DFT results

compound, system, theory, remark, result
rearranged form of bare β-Si3N4(0001), "one impact of a neutral 25 eV Cl atom, incident along the normal, on a line that passes 1.78 Å from N 0.8 Å below the top and 0.46 Å from Si 1.9 Å below the top, slab at 0 K", r2SCAN+rVV10 on r2SCAN geometries, "not checked against measurements; one trajectory, not a mean", "residual energy change of the relaxed slab with the Cl and everything it emitted, at rest, versus the pristine slab and the isolated projectile -1.81 eV"
GaN(0001) with 0.75 ML Cl (three per four top-layer Ga atoms), "one impact of a neutral 25 eV Kr atom, incident along the normal, on a line that passes 1.42 Å from Cl 1.8 Å above the top and 0.16 Å from Ga 0.1 Å below the top, slab at 0 K", RPBE on r2SCAN geometries, "not checked against measurements; one trajectory, not a mean; too near zero to tell its sign", "total-energy difference, final state (relaxed slab, departed species at rest) minus initial state (undisturbed slab, free projectile) 0.03 eV"
chlorinated monoclinic HfO2(-111) with 2.3 terminal Cl per nm² and 6.9 bridging Cl per nm², "one impact of a neutral 25 eV Ar atom, incident along the normal, aimed at a point 0.1 Å from the middle of the widest gap between the top atoms, on a line that passes 0.14 Å from O 0.6 Å below the top and 1.89 Å from Hf 0.1 Å below the top, slab at 0 K", RPBE on r2SCAN geometries, "not checked against measurements; one trajectory, not a mean", "total-energy difference, final state (relaxed slab, departed species at rest) minus initial state (undisturbed slab, free projectile) 1.95 eV"
bare a-Al2O3, "one impact of a neutral 50 eV Ar atom, incident along the normal, on a line that passes 0.83 Å from O 1.5 Å below the top and 1.21 Å from Al 1.9 Å below the top, slab at 0 K", r2SCAN+rVV10 on r2SCAN geometries, "not checked against measurements; one trajectory, not a mean; a learned potential made the glass", "residual energy change of the relaxed slab with the Ar and everything it emitted, at rest, versus the pristine slab and the isolated projectile 3.98 eV"
monolayer of MoS2, "one impact of a neutral 5 eV O atom, incident along the normal, aimed at a point 0.1 Å from the highest Mo atom, on a line that passes 1.77 Å from S at the top and 1.80 Å from S at the top, slab at 0 K", RPBE on r2SCAN geometries, "not checked against measurements; one trajectory, not a mean", "residual energy change of the relaxed slab with the O and everything it emitted, at rest, versus the pristine slab and the isolated projectile -3.12 eV"
single layer of WSe2, "one impact of a neutral 25 eV Ar atom, incident along the normal, aimed at a point 0.1 Å from the highest atom, which is Se, on a line that passes 0.10 Å from Se at the top and 1.81 Å from W 1.7 Å below the top, slab at 0 K", r²SCAN, "not checked against measurements; one trajectory, not a mean", "total-energy difference, final state (relaxed slab, departed species at rest) minus initial state (undisturbed slab, free projectile) 5.33 eV"